First-principles data

A Ga atom (bonded to 5 O; to 4 O without the defect; 3.37 Å from the defect) at interstitial H (charge -1; as a hydroxyl; nearest metals Zn at 2.4 Å, Zn at 2.4 Å, Zn at 2.5 Å, In at 2.7 Å and Ga at 2.8 Å) in a-InGaZnO₄ was studied in LAK on r²SCAN geometries (remark: such values missed their lab check; a learned potential made the glass; metals trap two of the electrons, and in HSE06 such forms are almost never as stable as charge +1; includes a lasting rearrangement of the glass), where its quadrupole coupling C_Q of ⁷¹Ga equals 21.2 MHz.